DFT results

[rev-vdW-DF2] Bi6Pd4PtRu (space group R-3, No. 148) (remark: doubtful: it includes the strain energy of another functional's geometry): energy of mixing from PtPd2Bi3 and RuPd2Bi3 in the R-3c structure = 0.079 meV/atom